Computed values

| crystal | case | functional | remark | electric quadrupole coupling constant C_Q of the O-17 nucleus [MHz] |
|---|---|---|---|---|
| amorphous InGaZnO4 (a-InGaZnO4) | O atom (bonded to 1 In, 1 Ga and 2 Zn; 3.55 Å from the defect) at interstitial H (charge +1; as a hydroxyl; nearest metals Zn at 2.5 Å, Ga at 2.5 Å, In at 2.6 Å, Zn at 2.6 Å and In at 2.9 Å) | HSE06 on r2SCAN geometries | such values missed their lab check; a learned potential made the glass; includes a lasting rearrangement of the glass | -1.18 |